Calculated properties

DFT-PBEsol predicts that the band of the O-H stretch of hydrogen-bonded OH bonded to Mo (one mode per cell) at the reacting site after the step O-MoO2Cl* + H2O → O-MoO2(OH)* + HCl (earlier: MoO2Cl2 binds at O-H and loses Cl as HCl) on amorphous InGaZnO4 with 6.9 OH per nm² (1.2 nm² cell) (remark: such values missed their lab check in r2SCAN+rVV10; one small patch, and a learned potential made the glass; the product may have lower forms) has a harmonic normal-mode frequency of 1202 1/cm. rev-vdW-DF2 gives the band of the bend of OH bonded to Si (the 2nd highest in wavenumber of 4 such; one mode per cell) at the reacting site after the step O-H* + Si(nPr)(OMe)3 → O-Si(nPr)(OMe)2* + MeOH on hydroxylated (101) face of α-cristobalite SiO₂ with 4.9 OH nm⁻² present as single silanols (1.6 nm² surface cell) (remark: such values missed their lab check in r2SCAN+rVV10; the product may have lower forms) a harmonic normal-mode frequency of 1002 1/cm. r2SCAN+rVV10 gives the band of the rock of SiH3 bonded to Si (2 modes per cell) at the reacting site after the step Si2H6(g) → Si2H5* + H* (at two bonded surface atoms (bare Si and bare Ge)) on otherwise H-saturated Si(110) surface (1.3 nm² surface cell) (remark: the product may have lower forms) an intensity-weighted band center in the harmonic approximation of 510 1/cm and an ω_harm (D in place of H) of 385 1/cm. PBEsol at r2SCAN's lattice gives Al on Hf's site next to N on O's site in HfO2 [Pca21] (charge +1, at a 3-fold site of O, C1 symmetry, local vibrational mode: the only one, mainly a stretch of O-N) (remark: its lab check passed, but had no case like this) a mode frequency (harmonic) of 940 1/cm. RPBE at r2SCAN's lattice gives the N_{O}–Ge_{In} pair in bixbyite In₂O₃ [Ia3̄] (charge +3, C1 symmetry, local vibrational mode: the highest of 2, mainly a stretch of O-N) (remark: its lab check passed, but had no case like this) a mode frequency (harmonic) of 1072 1/cm. r2SCAN+rVV10 gives the band of the antisymmetric deformation of CH3 bonded to N (mixed with the umbrella of CH3 bonded to N; the higher in wavenumber of 2 such; 15 modes per cell) at the reacting site after the step Ti(NMe2)4 → Ti(NMe2)3* + NMe2* on Ru(0001) with 0.25 ML of O in hcp hollows, (2×2) (1.0 nm² surface cell) (remark: such values missed their lab check in r2SCAN+rVV10; the product may have lower forms) an intensity-weighted band center in the harmonic approximation of 1475 1/cm and an ω_harm (D in place of H) of 1062 1/cm. DFT-PBEsol predicts that the band of the rock of CH3 bonded to Si (mixed with the antisymmetric Si-C stretch of CH3 bonded to Si; the 3rd highest in wavenumber of 3 such; 3 modes per cell) at the reacting site after the step S-H* + SiMe3(NMe2) → S-SiMe3* + HNMe2 on Ge(100)-(2×1) surface made up of H–Ge–Ge–SH dimers with all SH groups on one side of the row (1.3 nm² surface cell) (remark: the product may have lower forms) has an intensity-weighted band center in the harmonic approximation of 660 1/cm. r2SCAN+rVV10 predicts that the band of the bend of NH bonded to two Si (mixed with the antisymmetric Si-N stretch of NH bonded to two Si; the lower in wavenumber of 2 such; one mode per cell) at the reacting site after the step Ru(dmbd)(CO)3 → Ru(dmbd)(CO)2* + CO (dmbd = 2,3-dimethylbutadiene) on β-phase Si₃N₄ (0001) surface with areal densities of 6.0 NH₂/nm² and 6.0 NH/nm² (1.5 nm² surface cell) (remark: such values missed their lab check in r2SCAN+rVV10; the product may have lower forms) has a harmonic normal-mode frequency of 1156 1/cm and an ω_harm (D in place of H) of 1044 1/cm. RPBE at r2SCAN's lattice gives the Cᵢ–As_{C} pair in cubic C [Fd3̄m] (charge -1, Cs symmetry, local vibrational mode: the 3rd highest of 5 found about its light atoms, mostly of atoms other than the defect's C) (remark: the defect has a further local mode, which wasn't calculated) a mode frequency (harmonic) of 1454 1/cm. r2SCAN+rVV10 gives the band of the rock of CH3 bonded to Si (mixed with the antisymmetric Si-C stretch of CH3 bonded to Si; the 2nd highest in wavenumber of 3 such; 2 modes per cell) at the reacting site before the step SiMe3* → SiMe2* + Me* (earlier: SiMe3(NMe2) dissociates at its bond to NMe2) on adsorbate-free Ir(111) (1.0 nm² surface cell) (remark: such values missed their lab check in r2SCAN+rVV10) an intensity-weighted band center in the harmonic approximation of 724 1/cm. DFT-PBEsol gives the band of the antisymmetric N-C stretch of CH3 bonded to N (3 modes per cell) at the reacting site after the step O-H* + Hf(NMe2)4 → O-Hf(NMe2)3* + HNMe2 on AlN(101̄0) surface with each top-layer Al capped by one OH and each top-layer N by one H (0.9 nm² surface cell) (remark: the product may have lower forms) an intensity-weighted band center in the harmonic approximation of 1177 1/cm. rev-vdW-DF2 gives the band of the antisymmetric deformation of CH3 bonded to two Rh (the lower in wavenumber of 2 such; one mode per cell) at the reacting site after the step AlMe3 → AlMe2* + Me* on bare Rh(111) (1.0 nm² cell) (remark: such values missed their lab check in r2SCAN+rVV10; the product may have lower forms) a harmonic normal-mode frequency of 1230 1/cm. r2SCAN+rVV10 predicts that the band of the Si-H stretch of SiH bonded to four Mo (one mode per cell) at the reacting site after the step SiH3* → SiH2* + H* (earlier: SiH4 dissociates at its bond to H) on adsorbate-free Mo(110) (1.1 nm² surface cell) (remark: such values missed their lab check in r2SCAN+rVV10; the product may have lower forms) has a harmonic normal-mode frequency of 2182 1/cm, a ν_anh (Morse estimate) of 2102 1/cm and an ω_harm (D in place of H) of 1571 1/cm. RPBE at r2SCAN's lattice gives the Y_{Zr}–Si_{Zr} pair in monoclinic ZrO₂ [P2₁/c] (charge -1, C1 symmetry, local vibrational mode: the 2nd highest of 3) (remark: its lab check passed, but had no case like this) a mode frequency (harmonic) of 873 1/cm. PBEsol at r2SCAN's lattice predicts that Cl on Se's site next to N on Se's site in zinc-blende ZnSe [F-43m] (charge 0, Cs symmetry, local vibrational mode: the 3rd highest of 4, mainly a stretch of Zn-N) has a harmonic vibrational frequency (64-site supercell, single k-point) of 499 1/cm. RPBE at r2SCAN's lattice predicts that the S_{N}–Fe_{Ga} pair in GaN (charge 0, Cs symmetry, local vibrational mode: the 3rd highest of 3, in a phonon gap) (remark: its lab check passed, but had no case like this) has a mode frequency (harmonic) of 396 1/cm. RPBE gives N on S's site next to a vacancy of S in 2H-WS2 [P63/mmc] (2H polytype, at the measured lattice, charge -1, C1 symmetry, local vibrational mode: the 3rd highest of 4) a mode frequency (harmonic) of 533 1/cm. rev-vdW-DF2 gives the band of the antisymmetric deformation of CH3 bonded to Si (mixed with the antisymmetric deformation of CH3 bonded to N; umbrella of CH3 bonded to N; 7 modes per cell) at the reacting site after the step SiMe3(NMe2) → SiMe3* + NMe2* on GaAs(110), clean surface (1.4 nm² surface cell) (remark: the product may have lower forms) an intensity-weighted band center in the harmonic approximation of 1393 1/cm. DFT-PBEsol predicts that the band of the umbrella of CH3 bonded to Si (3 modes per cell) at the reacting site after the step O-H* + SiMe3(NMe2) → O-SiMe3* + HNMe2 on Y₂O₃(111) (bixbyite, hydroxylated, 3.1 bridging OH/nm²) (1.9 nm² surface cell) (remark: such values missed their lab check in r2SCAN+rVV10; the product may have lower forms) has an intensity-weighted band center in the harmonic approximation of 1198 1/cm. DFT (r2SCAN) predicts that Si on C's site next to Si on C's site in 4H-SiC [P63mc] (4H polytype, charge 0, Cs symmetry, local vibrational mode: the 4th highest of 5, in a phonon gap) (remark: its lab check passed, but had no case like this) has a mode frequency (harmonic) of 657 1/cm and a harmonic vibrational frequency with silicon-30 substituted for the defect's silicon-28 atom of 654 1/cm. HSE06 at r2SCAN's lattice gives the V_{P}–C_{P} pair in InP (charge +2, Cs symmetry, local vibrational mode: the 3rd highest of 3, mainly a stretch of In-C) a harmonic vibrational frequency (64-site supercell, single k-point) of 473 1/cm. PBEsol at r2SCAN's lattice gives Be on Ga's site next to Si on Ga's site in β-Ga2O3 [C2/m] (charge 0, at a 4-fold site of Ga, C1 symmetry, local vibrational mode: the 2nd highest of 4) (remark: its lab check passed, but had no case like this) a mode frequency (harmonic) of 851 1/cm.